DFT results

Calculations on the aqueous conversion of [Cu(C5H5N)(H2O)2]⁺ (distorted T-shaped, singlet, ligand bound by 1 ring N) to [Cu(C5H5N)(H2O)3]⁺ (tetrahedral, singlet, ligand bound by 1 ring N) (balanced by liquid water; ligand, in any protonation state: pyridine) with LC-ωPBE-D3(BJ)/SMD//B3LYP-D4 with no outer waters (remark: not checked against measurements) yield a standard free energy change ΔG° at 25 °C of 10.4 kJ/mol. With LC-ωPBE-D3(BJ)/SMD//B3LYP-D4 with no outer waters, we obtain for the aqueous conversion of [FeCl2(H2O)4] (octahedral, quintet) to [FeCl2(H2O)2] (tetrahedral, quintet) (balanced by liquid water) (remark: not checked against measurements) a standard free energy change ΔG° at 25 °C of -16.2 kJ/mol. Calculations on the aqueous conversion of [Cu(C6H5O7)(H2O)3]⁻ (octahedral, doublet, ligand bound by 1 alcohol OH and 2 carboxyl O, protonated at coordinated alcohol O) to [Cu(C6H5O7)(H2O)2]⁻ (square pyramidal, doublet, ligand bound by 1 alcohol OH and 2 carboxyl O, protonated at coordinated alcohol O) (balanced by liquid water; ligand, in any protonation state: citrate) with LC-ωPBE-D3(BJ)/SMD//B3LYP-D4 with no outer waters (remark: not checked against measurements) yield a standard free energy change ΔG° at 25 °C of -7.4 kJ/mol. With ωB97M-V/SMD//B3LYP-D4 with no outer waters, we obtain for the aqueous conversion of [Co(C2H6O7P2)(H2O)4]⁺ (octahedral, singlet, ligand bound by 2 phosphoryl O, protonated at alcohol O and phosphoryl O ×2) to [Co(C2H6O7P2)(H2O)5]⁺ (octahedral, singlet, ligand bound by 1 phosphoryl O, protonated at alcohol O and phosphoryl O ×2) (balanced by liquid water; ligand, in any protonation state: 1-hydroxyethane-1,1-diphosphonate) (remark: not checked against measurements) a standard free energy change ΔG° at 25 °C of 31.0 kJ/mol. Calculations on the aqueous conversion of [Cr(HPO4)(H2O)5]⁺ (octahedral, quartet, ligand bound by 1 phosphoryl O, protonated at phosphoryl O) to [Cr(H2PO4)(OH)(H2O)4]⁺ (octahedral, quartet, ligand bound by 1 phosphoryl O, protonated at phosphoryl O ×2) (balanced by liquid water; ligand, in any protonation state: phosphate) with PBE0-D3(BJ)/SMD//B3LYP-D4 with no outer waters (remark: not checked against measurements) yield a standard free energy change ΔG° at 25 °C of -2.0 kJ/mol. Calculations on the aqueous conversion of [La(C2H3O2)(H2O)8]²⁺ (tricapped trigonal prismatic, singlet, ligand bound by 1 carboxyl O) to [La(C2H3O2)(H2O)7]²⁺ (tricapped trigonal prismatic, singlet, ligand bound by 2 carboxyl O) (balanced by liquid water; ligand, in any protonation state: acetate) with ωB97M-V/SMD//B3LYP-D4 with no outer waters (remark: not checked against measurements) yield a standard free energy change ΔG° at 25 °C of -8.0 kJ/mol. With PBE0-D3(BJ)/SMD//B3LYP-D4 with no outer waters, we obtain for the aqueous conversion of [Ce(H2PO4)(H2O)7]²⁺ (square antiprismatic, doublet, ligand bound by 1 phosphoryl O, protonated at phosphoryl O ×2) to [Ce(H2PO4)(H2O)8]²⁺ (capped square antiprismatic, doublet, ligand bound by 1 phosphoryl O, protonated at phosphoryl O ×2) (balanced by liquid water; ligand, in any protonation state: phosphate) (remark: not checked against measurements) a standard free energy change ΔG° at 25 °C of 12.4 kJ/mol. Calculations on the aqueous conversion of [CeF3(OH)]⁻ (tetrahedral, doublet) to [CeF3(OH)(H2O)]⁻ (trigonal bipyramidal, doublet) (balanced by liquid water) with PBE0-D3(BJ)/SMD//B3LYP-D4 with no outer waters (remark: not checked against measurements) yield a standard free energy change ΔG° at 25 °C of 3.7 kJ/mol. Calculations on the aqueous conversion of [Fe(C4H5NO4)(H2O)3]⁺ (octahedral, sextet, ligand bound by 1 amine N and 2 carboxyl O) to [Fe(C4H6NO4)(OH)(H2O)2]⁺ (octahedral, sextet, ligand bound by 1 amine N and 2 carboxyl O, protonated at carboxyl O) (balanced by liquid water; ligand, in any protonation state: L-aspartate) with ωB97M-V/SMD//B3LYP-D4 with no outer waters (remark: not checked against measurements) yield a standard free energy change ΔG° at 25 °C of 10.3 kJ/mol. With r2SCAN-D4/SMD//B3LYP-D4 with no outer waters, we obtain for the aqueous conversion of [Ti(OH)3(H2O)3] (octahedral, doublet) to [Ti(OH)3(H2O)2] (trigonal bipyramidal, doublet) (balanced by liquid water) (remark: not checked against measurements) a standard free energy change ΔG° at 25 °C of 0.3 kJ/mol. With PBE0-D3(BJ)/SMD//B3LYP-D4 with no outer waters, we obtain for the aqueous conversion of [Si(C2H2O3)(OH)2(H2O)] (trigonal bipyramidal, singlet, ligand bound by 1 alcohol O and 1 carboxyl O) to [Si(C2H3O3)(OH)3] (tetrahedral, singlet, ligand bound by 1 alcohol O, protonated at carboxyl O) (balanced by liquid water; ligand, in any protonation state: glycolate) (remark: not checked against measurements) a standard free energy change ΔG° at 25 °C of -13.3 kJ/mol. With LC-ωPBE-D3(BJ)/SMD//B3LYP-D4 with no outer waters, we obtain for the aqueous conversion of [Y(HO2)3(H2O)3] (roughly capped square antiprismatic, singlet, ligand bound by 3 O and 3 OH, protonated at coordinated O ×3) to [Y(HO2)3(H2O)2] (dodecahedral, singlet, ligand bound by 3 O and 3 OH, protonated at coordinated O ×3) (balanced by liquid water; ligand, in any protonation state: peroxide) (remark: not checked against measurements) a standard free energy change ΔG° at 25 °C of 4.0 kJ/mol. With ωB97M-V/SMD//B3LYP-D4 with 12 explicit outer waters and a learned potential's vibrations, we obtain for the aqueous conversion of [Ta(C10H12N2O8)(OH)(H2O)] (square antiprismatic, singlet, ligand bound by 2 amine N and 4 carboxyl O) to [Ta(C10H12N2O8)(OH)] (pentagonal bipyramidal, singlet, ligand bound by 2 amine N and 4 carboxyl O) (balanced by liquid water; ligand, in any protonation state: ethylenediaminetetraacetate) (remark: not checked against measurements; unsure by about 10 kJ/mol) a standard free energy change ΔG° at 25 °C of 43.0 kJ/mol. Calculations on the aqueous conversion of [VOCl2(OH)(H2O)2] (distorted octahedral, singlet) to [VOCl2(OH)(H2O)] (square pyramidal, singlet) (balanced by liquid water) with PBE0-D3(BJ)/SMD//B3LYP-D4 with no outer waters (remark: not checked against measurements) yield a standard free energy change ΔG° at 25 °C of 2.4 kJ/mol. With LC-ωPBE-D3(BJ)/SMD//B3LYP-D4 with no outer waters, we obtain for the aqueous conversion of [Co(NH3)3(H2O)3]²⁺ (octahedral, quartet) to [Co(NH3)3(H2O)2]²⁺ (trigonal bipyramidal, quartet) (balanced by liquid water) (remark: not checked against measurements) a standard free energy change ΔG° at 25 °C of 0.7 kJ/mol. With PBE0-D3(BJ)/SMD//B3LYP-D4 with no outer waters, we obtain for the aqueous conversion of [Ti(C5H8NO2)(OH)3(H2O)] (distorted octahedral, singlet, ligand bound by 1 amine N and 1 carboxyl O) to [Ti(C5H8NO2)(OH)3] (trigonal bipyramidal, singlet, ligand bound by 1 amine N and 1 carboxyl O) (balanced by liquid water; ligand, in any protonation state: L-prolinate) (remark: not checked against measurements) a standard free energy change ΔG° at 25 °C of 5.3 kJ/mol. Calculations on the aqueous conversion of [RuF3(OH)3]²⁻ (octahedral, triplet) to [RuF3(OH)3]²⁻ (octahedral, singlet) with r2SCAN-D4/SMD//B3LYP-D4 with no outer waters (remark: not checked against measurements) yield a standard free energy change ΔG° at 25 °C of 74.3 kJ/mol. Calculations on the aqueous conversion of [Cd(C6H5N3)(H2O)5]²⁺ (octahedral, singlet, ligand bound by 1 ring N, protonated at ring N) to [Cd(C6H5N3)(H2O)6]²⁺ (pentagonal bipyramidal, singlet, ligand bound by 1 ring N, protonated at ring N) (balanced by liquid water; ligand, in any protonation state: benzotriazole) with r2SCAN-D4/SMD//B3LYP-D4 with no outer waters (remark: not checked against measurements) yield a standard free energy change ΔG° at 25 °C of 12.2 kJ/mol. With PBE0-D3(BJ)/SMD//B3LYP-D4 with no outer waters, we obtain for the aqueous conversion of [Ta(C7H5O2)(OH)4(H2O)] (distorted octahedral, singlet, ligand bound by 1 carboxyl O) to [Ta(C7H5O2)(OH)4] (octahedral, singlet, ligand bound by 2 carboxyl O) (balanced by liquid water; ligand, in any protonation state: benzoate) (remark: not checked against measurements) a standard free energy change ΔG° at 25 °C of 9.4 kJ/mol. With r2SCAN-D4/SMD//B3LYP-D4 with no outer waters, we obtain for the aqueous conversion of [Cu(C6H4O2)(H2O)2] (distorted tetrahedral, doublet, ligand bound by 2 phenolic O) to [Cu(C6H5O2)(OH)(H2O)] (square planar, doublet, ligand bound by 1 phenolic O and 1 phenolic OH, protonated at coordinated phenolic O) (balanced by liquid water; ligand, in any protonation state: catecholate) (remark: not checked against measurements; a ligand is largely a radical, so the oxidation state is only formal) a standard free energy change ΔG° at 25 °C of 18.4 kJ/mol. With ωB97M-V/SMD//B3LYP-D4 with no outer waters, we obtain for the aqueous conversion of [B(H3SiO4)(OH)3]⁻ (tetrahedral, singlet, ligand bound by 1 O, protonated at O ×3) to [B(H2SiO4)(OH)2]⁻ (trigonal planar, singlet, ligand bound by 1 O, protonated at O ×2) (balanced by liquid water; ligand, in any protonation state: silicate) (remark: not checked against measurements) a standard free energy change ΔG° at 25 °C of 4.1 kJ/mol. With PBE0-D3(BJ)/SMD//B3LYP-D4 with no outer waters, we obtain for the aqueous conversion of [Sb(C2O4)(OH)2]⁻ (seesaw, singlet, ligand bound by 2 carboxyl O) to [Sb(C2O4)(OH)2(H2O)]⁻ (square pyramidal, singlet, ligand bound by 2 carboxyl O) (balanced by liquid water; ligand, in any protonation state: oxalate) (remark: not checked against measurements) a standard free energy change ΔG° at 25 °C of 15.8 kJ/mol. With PBE0-D3(BJ)/SMD//B3LYP-D4 with no outer waters, we obtain for the aqueous conversion of [Bi(NH3)(H2O)7]³⁺ (dodecahedral, singlet) to [Bi(NH3)(H2O)6]³⁺ (pentagonal bipyramidal, singlet) (balanced by liquid water) (remark: not checked against measurements) a standard free energy change ΔG° at 25 °C of 5.2 kJ/mol. With ωB97M-V/SMD//B3LYP-D4 with no outer waters, we obtain for the aqueous conversion of [Fe(C3H4N2)(OH)(H2O)4]⁺ (octahedral, quintet, ligand bound by 1 ring N, protonated at ring N) to [Fe(C3H4N2)(OH)(H2O)3]⁺ (trigonal bipyramidal, quintet, ligand bound by 1 ring N, protonated at ring N) (balanced by liquid water; ligand, in any protonation state: pyrazole) (remark: not checked against measurements) a standard free energy change ΔG° at 25 °C of 5.3 kJ/mol.